First-principles data

Within ωB97M-V//ωB97X-D3(BJ), the gas-phase dissociation RhCp(NH3)⁻ (rearranged) → Rh(NH3)⁻ + Cp (remark: not checked against measurements; the ion is at best metastable; a dipole-bound anion wouldn't show in this basis) is found to have a dissociation energy at 0 K of 3.23 eV.

Within r2SCAN+rVV10, yttrium-doped wurtzite Al0.75Sc0.25N (16.7% of cation sites) ((0001) film at -3% biaxial strain, one quasi-random Al28Sc12Y8N48 cell, uniform polarization reversal through the layered hexagonal structure) is found to have a spontaneous polarization (half the charge switched along c) of 119.0 μC/cm², a mean travel of the anions relative to the cations of 1.223 Å and an effective charge of an anion over its travel of -2.92 e.